Formula	Space group	Case	Method	Remark	Result
hexagonal Hf-Au-Al compound HfAuAl	P-6m2, hexagonal	-	LDA	doubtful	density of electronic states g(E) within roughly 0.4 eV on either side of the Fermi level 0.511 states/eV per atom
A15 Nb3Pt	Pm-3n, cubic	Pb-for-Nb substitution, doped with 4.17% lead	r2SCAN+SOC	-	density of electronic states g(E) within roughly 0.4 eV on either side of the Fermi level 0.908 states/eV per atom
trigonal potassium zirconium niobium oxide (K3ZrNb2O9)	P-3m1, trigonal	Sb-for-Nb substitution, 1/6 substitution	HISS	-	density of electronic states g(E) within roughly 0.4 eV on either side of the Fermi level 0.320 states/eV per atom
Y2CuSe	R-3m	Hf substituting for Y, 1 in 14	HSE12	-	density of electronic states g(E) within roughly 0.4 eV on either side of the Fermi level 0.480 states/eV per atom
cubic Ta-Co compound TaCo2	Fd-3m, cubic	Mn-for-Ta substitution, doped with 12.5% manganese	optB88-vdW	-	density of electronic states g(E) within roughly 0.4 eV on either side of the Fermi level 1.415 states/eV per atom; DOS spin polarization near EF -12.05 %; net μ_spin per cell 8.414 μ_B; largest local spin magnetic moment μ_spin 2.763 μ_B
BiSb3Te6	C2	Br substituting for Te (site 3 of 6), 1 in 18	LDA	doubtful: the cells may differ in a second way, such as a distortion that only some of them made, so their differences needn't come from the stated change	density of electronic states g(E) within roughly 0.4 eV on either side of the Fermi level 0.540 states/eV per atom
rock-salt indium(III) phosphide	Fm-3m, cubic	Te-for-P substitution, 1/27 substitution	GAM	doubtful	density of electronic states g(E) within roughly 0.4 eV on either side of the Fermi level 0.436 states/eV per atom
orthorhombic Ag-Cu compound Ag5Cu3	Pmm2, orthorhombic	Li-for-Cu substitution (site 2 of 2), 1/12 substitution	r2SCAN	-	density of electronic states g(E) within roughly 0.4 eV on either side of the Fermi level 0.270 states/eV per atom